glassy InGaZnO4, O atom (bonded to 2 In, 1 Ga and 1 Zn; to 1 In, 1 Ga and 1 Zn without the defect; 2.72 Å from the defect) at interstitial H (charge -1; as H on metal; nearest metals Zn at 1.8 Å, In at 1.8 Å, In at 2.6 Å, In at 3.2 Å and Ga at 3.3 Å) by r²SCAN (remark: not checked against measurements; a learned potential made the glass; usually not the lowest form at this charge; includes a lasting rearrangement of the glass; without the cell's charged background, about 0.2 eV higher per unit of positive charge; with the core hole its sign may differ) => O 1s BE shift (initial state only) vs. mean O BE of the defect-free film -0.27 eV, initial-state O 1s core-level shift (CLS) from the same atom's binding energy in the pristine structure -0.32 eV